Formula & Space group & Case & Method & Remark & Result \\
\hline
hydroxylated (111) surface of MgO with a bridging OH coverage of 13.1 nm⁻² & - & Mg atom (in C5H5Mg; bonded to 5 C, and to 3 O of the surface) of the adsorbed product of the step O-H* + MgCp2 → O-Mg(C5H5)* + CpH, coverage 1.09 per nm² & HSE06 ΔSCF on r2SCAN+rVV10 geometries & its lab check passed, but had no case like this; its calibration, in a metal, may not carry over; the product may have lower forms & Mg 2p3/2 XPS peak position on a binding-energy scale zeroed at the adsorbate-free surface's vacuum level and calibrated with one measured line 52.76 eV \\
vacuum-separated Hf₀.₅Zr₀.₅O₂ (111) slab containing 5 cation layers and constructed from the monoclinic structure (space group P21/c) & - & Hf and Zr in alternate planes, with 2 H2O taken up on each face per 49 Å² cell & r2SCAN+rVV10 & the same calculation in HSE06 missed its lab check; sensitive to the arrangement of H; the k-mesh can miss a band edge & ionisation energy from the bulk band edge (face with the higher vacuum level) 6.87 eV; bulk-referenced ionization potential on the side with the lower vacuum level 6.84 eV \\
a-Ga₂O₃ & - & O atom (bonded to 3 Ga; 3.72 Å from the defect) at interstitial H (charge -1; as H on metal; nearest metals Ga at 1.6 Å, Ga at 2.8 Å, Ga at 2.9 Å, Ga at 3.0 Å and Ga at 3.2 Å) & HSE06 on r2SCAN geometries & such values missed their lab check; a learned potential made the glass; usually not the lowest form at this charge & oxygen-17 quadrupolar coupling C_Q 5.82 MHz \\
bare Ru(0001) & - & reaction Hf(NMe2)4 → C8H23HfN4* + H* (by C-H scission; Hf(NMe2)4 = tetrakis(dimethylamido)hafnium) at a full inhibitor layer of iodoethane (bound by EtI → C2H4* + I* + ½ H2; 2.5 per nm²), less one molecule per cell,, 1.57 nm² cell, gas at 10 Pa & transition-state theory on r2SCAN+rVV10 & not checked against measurements; assumes that the H is carried off; no path to this product was searched; the inhibitors move aside, over an unknown barrier; with estimated vibrations & log10(net TOF / s⁻¹) at 150 °C, without competing reactions 3.4; log10(net TOF / s⁻¹) at 250 °C, without competing reactions 1.5; log10(net TOF / s⁻¹) at 350 °C, without competing reactions 0.2 \\
Si(111) surface with each topmost Si atom bonded to one H atom & - & etch step (*Si)SiI3 → *SiI + SiI2(g) (SiI2 leaving), 1.15 nm² cell & r2SCAN+rVV10 & - & Si-I distance at the transition state (a bond that the reaction forms) 2.80 Å; silicon–iodine separation in the transition state for the bond that breaks 2.67 Å; scissile Si–Si bond length in the transition-state geometry 2.81 Å \\
clean (-111) face of ZrO₂ in the monoclinic phase & - & Si atom (in H6NSi2; bonded to 3 H and N; one of 2 alike) of reacted trisilylamine (split into SiH3 (on O) and H6NSi2 (on Zr)), coverage 0.75 per nm² & HSE06 ΔSCF on r2SCAN+rVV10 geometries & its lab check passed, but had no case like this; other products may be lower & Si 2p3/2 XPS peak position on a binding-energy scale zeroed at the adsorbate-free surface's vacuum level and calibrated with one measured line 105.86 eV \\
vacuum-separated HfO₂ (001) slab containing 6 cation layers and constructed from the monoclinic structure (space group P21/c) & - & 2×1 cell, bare, doped with 2 La for Hf and 1 O vacancy per 53 Å² cell, dopants in the middle layers & one-shot HSE06 on r2SCAN+rVV10 orbitals and geometries & not checked against measurements; the doped film is only metastable & reaction energy for La doping that consumes hexagonal La₂O₃ and yields monoclinic HfO₂ 0.953 eV per La \\
amorphous mixed oxide of indium, gallium and zinc in the atomic proportions 2:1:3 & - & O atom (bonded to 2 In and 2 Zn; 2.65 Å from the defect) at an O vacancy (charge 0; the missing O was bonded to 1 In, 2 Ga and 1 Zn; nearest metals Ga at 1.5 Å, In at 1.9 Å, Zn at 2.0 Å, Ga at 2.4 Å and In at 3.2 Å) & r2SCAN meta-GGA & such values missed their lab check; a learned potential made the glass & oxygen-17 quadrupolar coupling C_Q 3.37 MHz; asymmetry parameter η of the electric field gradient tensor 0.51 \\
AlNi & Pm-3m, #221 & Zn diffusion by exchange with a vacancy, on Al's site, paired with a vacancy of Al, rich limits set by the pure elements or spontaneous vacancies, ignoring other compounds & RPBE on r2SCAN geometries & the same calculation in r2SCAN missed its lab check; an upper bound; diffusion in real samples may be far faster & Ni-rich activation energy for diffusion via equilibrium vacancies 2.53 eV; Al-rich activation energy for diffusion via equilibrium vacancies 3.57 eV \\
pair of neutral Na and Si atoms in vacuum & - & lowest electronic state found, relative to the separate atoms & scalar-relativistic MP2 & not checked against measurements & pair potential V(r) at r = 0.35 Å 1023.9 eV; pair potential V(r) at r = 0.4 Å 740.0 eV; pair potential V(r) at r = 0.45 Å 557.5 eV; pair potential V(r) at r = 0.5 Å 436.8 eV; pair potential V(r) at r = 0.6 Å 274.0 eV; pair potential V(r) at r = 0.7 Å 159.0 eV \\
wurtzite AlN & P63mc & interstitial N, charge -2, spin 1/2, about Cs symmetry, nucleus: Al with 4 N at 1.77 to 1.90 Å, 3.1 Å from the atom with the most spin & r2SCAN on HSE06 geometries & this charge is never the stable one & net unpaired spin inside the atomic Voronoi polyhedron 0.006 electrons \\
clean CoSi₂(111) surface with Si–Co–Si trilayer termination & - & surface Co atom (bonded to 7 Si, and to Si of the adsorbate; 0.4 Å below the adsorbate-free surface's top heavy atom) beside reacted SiMe2Cl2 (split into C2H6ClSi (on Co) and Cl (on Co and Si)), coverage 0.91 per nm² & PBEsol ΔSCF on r2SCAN+rVV10 geometries & its lab check passed, but had no case like this; other products may be lower & Co 2p3/2 binding energy shift relative to the substrate peak 0.01 eV \\
OH-terminated amorphous SiO₂ (4.1 OH nm⁻²) & - & reaction [C2H3O2]* + RuCp2 → C5H5* + [C2H3O2]Ru(C5H5) (RuCp2 = bis(cyclopentadienyl)ruthenium) at a full inhibitor layer of acetic acid (bound by AcOH + OH* → C2H3O2* + H2O; 3.4 per nm²), less one molecule per cell,, 1.45 nm² cell & optB88-vdW//r2SCAN+rVV10 & not checked against measurements; one patch of a glass that a learned potential made; the slab has a lower form & reaction energy to the adsorbed products, relative to the separated reactants 0.91 eV; reaction energy including product desorption, relative to the separated reactants 2.66 eV \\
grain-boundary diffusion of the Ir self-interstitial atom in CsCl-type IrAl along the Σ3 (111) symmetric [1-10] tilt boundary & - & - & DFT (PBEsol) & not checked against measurements & E_seg relative to the same defect in bulk IrAl (negative = bound) -8.53 eV \\
β-Si₃N₄(0001) with surface densities of 6.0 nm⁻² for NH₂ and 6.0 nm⁻² for NH & - & band of the N-H stretch of weakly hydrogen-bonded NH bonded to two Si (2 modes per cell) at the reacting site before the step Mo(CO)6 → Mo(CO)5* + CO, 1.5 nm² cell & DFT (PBEsol) & - & average bond length for the stretching mode 1.040 Å \\
amorphous In-Ga-O with In:Ga = 3:1 & - & O atom (bonded to 4 In; 2.63 Å from the defect) at an O vacancy holding one H (charge -1; as H on metal; the missing O was bonded to 3 In and 1 Ga; nearest metals In at 2.0 Å, Ga at 2.1 Å, In at 2.5 Å, In at 3.3 Å and In at 3.6 Å) & r2SCAN meta-GGA & not checked against measurements; a learned potential made the glass; it may ionize in a larger cell; metals trap two of the electrons, and in HSE06 such forms are almost never as stable as charge +1; includes a lasting rearrangement of the glass; without the cell's charged background, about 0.2 eV higher per unit of positive charge; with the core hole its sign may differ & O 1s binding energy shift without final-state effects, relative to the O average in the defect-free film 0.49 eV; initial-state O 1s core-level binding energy shift relative to the same atom in the defect-free structure 0.45 eV \\
bare wz-ZnO(10-10) & - & reaction Zn(acnac)* + Hacnac(g) → Zn(acnac)2* + H* (on O) (acnac = 4-iminopent-2-en-2-olate) at a top Zn atom (originally bonded to 3 O), 1.34 nm² cell & ωB97M-V//r2SCAN+rVV10 & not checked against measurements; a state may be metastable; crowded by its periodic images & energy of reaction for ligand uptake -2.17 eV \\
V_O–H complex near the a-Al₂O₃/a-InGaZn₄O₇ interface & - & 6.4 Å into the amorphous InGaZn4O7 from interface 1 & HISS & one site in one model; shallow levels aren't counted; the passivant doesn't stay bonded at the defect; includes a wider rearrangement of the stack & stable charge state at the a-InGaZn₄O₇ VBM 3 e; thermodynamically stable charge state for E_F at the a-InGaZn₄O₇ CBM 1 e \\
a free-standing (110) film of 4 cation layers cut from rutile (P42/mnm) SnO2 & - & 2×1 cell, with 1 NH3 taken up on each face per 43 Å² cell & r2SCAN+rVV10 & not checked against measurements & cation interlayer relaxation Δd_1,2 vs. bulk (counted from the surface inward, top and bottom averaged) 0.9 %; cation interlayer relaxation Δd_2,3 vs. bulk (counted from the surface inward, top and bottom averaged) 0.0 % \\
C_3≡Si• defect near the interface of SiO₂ on the polar faces of 4H-SiC & - & 0.8 Å into the 4H-SiC from interface 1, the Si face, (0001), of 4H-SiC against SiO2, total charge 0, reaction: Si-H → bare Si + H in a nearby bond & RPBE & one path at one site in one model; the bonds that change differ from those named; a lower spin state wasn't relaxed; the same calculation in HSE06 missed its lab check & energy of the transition state relative to the neutral passivated site alone 3.92 eV \\
an adlayer of atomic Cl on Mo/N-terminated β-Mo2N(001) & - & 1.08 nm² cell & RPBE//rev-vdW-DF2 & not checked against measurements & average formation energy per adsorbate with respect to Cl₂ gas, 10.2 adsorbates/nm² -1.62 eV; average formation energy per adsorbate with respect to Cl₂ gas, 11.1 adsorbates/nm² -1.49 eV \\
amorphous InGaZnO4 & - & In atom (bonded to 6 O; 3.82 Å from the defect) at an O vacancy (charge 0; the missing O was bonded to 1 In and 2 Ga; nearest metals Ga at 1.6 Å, Ga at 1.8 Å, In at 2.3 Å, Zn at 2.9 Å and Zn at 3.0 Å) & LAK on r2SCAN geometries & such values missed their lab check, which had only other elements; a learned potential made the glass & ¹¹⁵In quadrupolar coupling constant C_Q 165 MHz \\
clean Mo(110) surface & - & reaction MoOF4 → MoOF3* + F* at a full inhibitor layer of aniline (bound by aniline → C6H6N* + ½ H2; 2.6 per nm²), 1.54 nm² cell, gas at 10 Pa & transition-state theory on r2SCAN+rVV10 & not checked against measurements; each molecule is taken to wait as the bound ion; the adsorbed precursor is ionized, so this holds only at about one per cell; the inhibitors move aside, over an unknown barrier; the product can fall back, so it assumes a further step that takes 1 s; the top may be a constrained point on the way into the layer; with estimated vibrations & log10(net TOF / s⁻¹) at 250 °C, without competing reactions -2.8; log10(net TOF / s⁻¹) at 400 °C, without competing reactions -2.5; log10(net TOF / s⁻¹) at 550 °C, without competing reactions -3.7 \\
bare Cu(111) & - & reaction [C6H6N]* + Hf(NO3)4 → NO3* + [C6H6N]Hf(NO3)3 at a full inhibitor layer of aniline (bound by aniline → C6H6N* + ½ H2; 5.4 per nm²), less one molecule per cell,, 1.48 nm² cell & r2SCAN+rVV10 & not checked against measurements; a surface atom is drawn up, over an unknown barrier & reaction energy to the adsorbed products, relative to the separated reactants 0.41 eV; reaction energy including product desorption, relative to the separated reactants 1.45 eV \\